Calculated properties

Formula & Space group & Method & PDOS(EF) of palladium 4d orbitals per eV per atom of Pd & PDOS(EF) of tellurium 5s orbitals per eV per atom of Te & PDOS(EF) of tellurium 5p orbitals per eV per atom of Te \\
\hline
MgPd₈Te₂ & No. 2 & r2SCAN & 0.29 & 0.079 & 0.43 \\